gas-phase oxidative addition Ru(tmm)(CO)2 + SiH2Cl2 → Ru(SiH2Cl)(tmm)Cl(CO)2, tmm: trimethylenemethane; transition-state theory with Eckart tunneling on r2SCAN-D4//ωB97X-D3(BJ) (remark: the same calculation in ωB97M-V missed its lab check on rates; overstated, as the saddle lies below the reactants; may be far slower at low pressure; the pair may be trapped as a complex); log10 of the rate constant in cm³ molecule⁻¹ s⁻¹ (100 °C, high-pressure limit) -14.3; log10 of the rate constant in cm³ molecule⁻¹ s⁻¹ (200 °C, high-pressure limit) -14.6; log10 of the rate constant in cm³ molecule⁻¹ s⁻¹ (300 °C, high-pressure limit) -14.8; log10 of the rate constant in cm³ molecule⁻¹ s⁻¹ (400 °C, high-pressure limit) -14.9
H + WOF4 → HF + WOF3 (abstraction, gas phase); transition-state theory with Eckart tunneling on ωB97M-V//ωB97X-D3(BJ) (remark: not checked against measurements; strong spin-orbit coupling is left out); log10 of the rate constant in cm³ molecule⁻¹ s⁻¹ (100 °C, high-pressure limit) -18.9; log10 of the rate constant in cm³ molecule⁻¹ s⁻¹ (200 °C, high-pressure limit) -17.6; log10 of the rate constant in cm³ molecule⁻¹ s⁻¹ (300 °C, high-pressure limit) -16.5; log10 of the rate constant in cm³ molecule⁻¹ s⁻¹ (400 °C, high-pressure limit) -15.6
the gas-phase oxidative addition Mo(CO)5 + Si2H6 → Mo(SiH3)2(CO)5; transition-state theory with Eckart tunneling on PW6B95-D3(BJ)//ωB97X-D3(BJ) (ωB97X-V for some structures) (remark: the same calculation in ωB97M-V missed its lab check on rates; overstated, as the saddle lies below the reactants; may be far slower at low pressure); log10 of the rate constant in cm³ molecule⁻¹ s⁻¹ (100 °C, high-pressure limit) -11.6; log10 of the rate constant in cm³ molecule⁻¹ s⁻¹ (200 °C, high-pressure limit) -12.2; log10 of the rate constant in cm³ molecule⁻¹ s⁻¹ (300 °C, high-pressure limit) -12.5; log10 of the rate constant in cm³ molecule⁻¹ s⁻¹ (400 °C, high-pressure limit) -12.7
reaction of WF6 with SiH2Cl2 to form W(SiHCl2)F5 and HF in the gas phase; transition-state theory with Eckart tunneling on r2SCAN-D4//ωB97X-D3(BJ) (remark: not checked against measurements); log10 of the rate constant in cm³ molecule⁻¹ s⁻¹ (100 °C, high-pressure limit) -42.5; log10 of the rate constant in cm³ molecule⁻¹ s⁻¹ (200 °C, high-pressure limit) -36.5; log10 of the rate constant in cm³ molecule⁻¹ s⁻¹ (300 °C, high-pressure limit) -32.6; log10 of the rate constant in cm³ molecule⁻¹ s⁻¹ (400 °C, high-pressure limit) -29.8
gas-phase proton-transfer reaction WO2Cl2 + N2H4 → WO2(NH2NH)Cl + HCl; transition-state theory with Eckart tunneling on PW6B95-D3(BJ)//ωB97X-D3(BJ) (remark: the same calculation in ωB97M-V missed its lab check on rates); log10 of the rate constant in cm³ molecule⁻¹ s⁻¹ (100 °C, high-pressure limit) -17.1; log10 of the rate constant in cm³ molecule⁻¹ s⁻¹ (200 °C, high-pressure limit) -16.6; log10 of the rate constant in cm³ molecule⁻¹ s⁻¹ (300 °C, high-pressure limit) -16.2; log10 of the rate constant in cm³ molecule⁻¹ s⁻¹ (400 °C, high-pressure limit) -15.9
oxidative addition (OA) of gaseous NH3 to gaseous Rh(acac)(CO) giving gaseous RhH(acac)(NH2)(CO), acac: acetylacetonate; transition-state theory with Eckart tunneling on PW6B95-D3(BJ)//ωB97X-D3(BJ) (remark: the same calculation in ωB97M-V missed its lab check on rates; may be far slower at low pressure; the pair may be trapped as a complex); log10 of the rate constant in cm³ molecule⁻¹ s⁻¹ (100 °C, high-pressure limit) -15.0; log10 of the rate constant in cm³ molecule⁻¹ s⁻¹ (200 °C, high-pressure limit) -14.7; log10 of the rate constant in cm³ molecule⁻¹ s⁻¹ (300 °C, high-pressure limit) -14.5; log10 of the rate constant in cm³ molecule⁻¹ s⁻¹ (400 °C, high-pressure limit) -14.3
formation of SiH3N(CH2)(CH3) and CH4 from SiH3N(CH3)2 and CH3 via gas-phase abstraction; transition-state theory with Eckart tunneling on PBE0-D3(BJ)//ωB97X-D3(BJ); log10 of the rate constant in cm³ molecule⁻¹ s⁻¹ (100 °C, high-pressure limit) -15.3; log10 of the rate constant in cm³ molecule⁻¹ s⁻¹ (200 °C, high-pressure limit) -14.9; log10 of the rate constant in cm³ molecule⁻¹ s⁻¹ (300 °C, high-pressure limit) -14.5; log10 of the rate constant in cm³ molecule⁻¹ s⁻¹ (400 °C, high-pressure limit) -14.2
the gas-phase ligand exchange Ga(C2H5)3 + SiH2Cl2 → Ga(C2H5)2Cl + SiH2ClCH2CH3; transition-state theory with Eckart tunneling on PW6B95-D3(BJ)//ωB97X-D3(BJ) (remark: not checked against measurements); log10 of the rate constant in cm³ molecule⁻¹ s⁻¹ (100 °C, high-pressure limit) -26.2; log10 of the rate constant in cm³ molecule⁻¹ s⁻¹ (200 °C, high-pressure limit) -24.0; log10 of the rate constant in cm³ molecule⁻¹ s⁻¹ (300 °C, high-pressure limit) -22.5; log10 of the rate constant in cm³ molecule⁻¹ s⁻¹ (400 °C, high-pressure limit) -21.4
gas-phase protolysis Ni(CH2CHCH2)Cp + CH3OH → Ni(CH2CHCH2)(CH3O) + CpH; transition-state theory with Eckart tunneling on ωB97M-V//ωB97X-D3(BJ) (remark: this method missed its lab check on rates); log10 of the rate constant in cm³ molecule⁻¹ s⁻¹ (100 °C, high-pressure limit) -27.3; log10 of the rate constant in cm³ molecule⁻¹ s⁻¹ (200 °C, high-pressure limit) -24.1; log10 of the rate constant in cm³ molecule⁻¹ s⁻¹ (300 °C, high-pressure limit) -22.4; log10 of the rate constant in cm³ molecule⁻¹ s⁻¹ (400 °C, high-pressure limit) -21.1
the gas-phase reaction RuCp2 + SiH(NH2)3 → RuHCp + Si(NH2)3(cyclo[CHCHCHCHCH]), second reactant: a molecular model of a hydride on nitride; surface modeled: silicon nitride; transition-state theory with Eckart tunneling on ωB97M-V//ωB97X-D3(BJ) (remark: not checked against measurements; in ωB97M-V at 300 °C it's limited by the products' separation, so only an upper bound; another of the model's groups binds in the highest saddle, which may lie too low); log10 of the rate constant in cm³ molecule⁻¹ s⁻¹ (100 °C, high-pressure limit) -54.0; log10 of the rate constant in cm³ molecule⁻¹ s⁻¹ (200 °C, high-pressure limit) -44.0; log10 of the rate constant in cm³ molecule⁻¹ s⁻¹ (300 °C, high-pressure limit) -37.4; log10 of the rate constant in cm³ molecule⁻¹ s⁻¹ (400 °C, high-pressure limit) -32.9
gas-phase protolysis Ru(C2H5)Cp(CO)2 + CH3OH → Ru(C2H5)(CH3O)(CO)2 + CpH; transition-state theory with Eckart tunneling on PBE0-D3(BJ)//ωB97X-D3(BJ) (remark: the same calculation in ωB97M-V missed its lab check on rates; part of the path wasn't followed, so the barrier may be higher); log10 of the rate constant in cm³ molecule⁻¹ s⁻¹ (100 °C, high-pressure limit) -32.8; log10 of the rate constant in cm³ molecule⁻¹ s⁻¹ (200 °C, high-pressure limit) -29.0; log10 of the rate constant in cm³ molecule⁻¹ s⁻¹ (300 °C, high-pressure limit) -26.5; log10 of the rate constant in cm³ molecule⁻¹ s⁻¹ (400 °C, high-pressure limit) -24.7
the gas-phase oxidative addition MoCl4 + N2H4 → Mo(NH2)2Cl4; transition-state theory with Eckart tunneling on ωB97M-V//ωB97X-D3(BJ) (remark: this method missed its lab check on rates; needs a change of spin, so may be far slower; may be far slower at low pressure); log10 of the rate constant in cm³ molecule⁻¹ s⁻¹ (100 °C, triplet path, high-pressure limit) -24.1; log10 of the rate constant in cm³ molecule⁻¹ s⁻¹ (200 °C, triplet path, high-pressure limit) -22.0; log10 of the rate constant in cm³ molecule⁻¹ s⁻¹ (300 °C, triplet path, high-pressure limit) -20.6; log10 of the rate constant in cm³ molecule⁻¹ s⁻¹ (400 °C, triplet path, high-pressure limit) -19.6
MoOF4 + SiH4 → Mo(SiH3)(OH)F4 (addition, gas phase); transition-state theory with Eckart tunneling on CCSD(T)//ωB97X-D3(BJ) (remark: not checked against measurements; may be far slower at low pressure; its basis overbinds saddles with such heavy atoms, so the barrier is probably too low); log10 of the rate constant in cm³ molecule⁻¹ s⁻¹ (100 °C, high-pressure limit) -44.6; log10 of the rate constant in cm³ molecule⁻¹ s⁻¹ (200 °C, high-pressure limit) -38.0; log10 of the rate constant in cm³ molecule⁻¹ s⁻¹ (300 °C, high-pressure limit) -33.6; log10 of the rate constant in cm³ molecule⁻¹ s⁻¹ (400 °C, high-pressure limit) -30.4
gas-phase reaction MoF6 + Si(CH3)(OSiH3)3 → Mo(CH3)F5 + SiF(OSiH3)3, second reactant: a molecular model of a methyl; surface modeled: a low-k organosilicate; transition-state theory with Eckart tunneling on r2SCAN-D4//ωB97X-D3(BJ) (remark: not checked against measurements); log10 of the rate constant in cm³ molecule⁻¹ s⁻¹ (100 °C, high-pressure limit) -43.5; log10 of the rate constant in cm³ molecule⁻¹ s⁻¹ (200 °C, high-pressure limit) -37.7; log10 of the rate constant in cm³ molecule⁻¹ s⁻¹ (300 °C, high-pressure limit) -33.9; log10 of the rate constant in cm³ molecule⁻¹ s⁻¹ (400 °C, high-pressure limit) -31.2
gas-phase protolysis NiCp2 + CH3OH → Ni(CH3O)Cp + CpH; transition-state theory with Eckart tunneling on PBE0-D3(BJ)//ωB97X-D3(BJ) (remark: the same calculation in ωB97M-V missed its lab check on rates); log10 of the rate constant in cm³ molecule⁻¹ s⁻¹ (100 °C, high-pressure limit) -25.7; log10 of the rate constant in cm³ molecule⁻¹ s⁻¹ (200 °C, high-pressure limit) -23.1; log10 of the rate constant in cm³ molecule⁻¹ s⁻¹ (300 °C, high-pressure limit) -21.4; log10 of the rate constant in cm³ molecule⁻¹ s⁻¹ (400 °C, high-pressure limit) -20.2
reaction of Zn(C2H5)2 with SiH2Cl2 to form Zn(SiHCl2)(C2H5) and C2H6 in the gas phase; transition-state theory with Eckart tunneling on PBE0-D3(BJ)//ωB97X-D3(BJ) (remark: not checked against measurements); log10 of the rate constant in cm³ molecule⁻¹ s⁻¹ (100 °C, high-pressure limit) -32.5; log10 of the rate constant in cm³ molecule⁻¹ s⁻¹ (200 °C, high-pressure limit) -28.9; log10 of the rate constant in cm³ molecule⁻¹ s⁻¹ (300 °C, high-pressure limit) -26.5; log10 of the rate constant in cm³ molecule⁻¹ s⁻¹ (400 °C, high-pressure limit) -24.8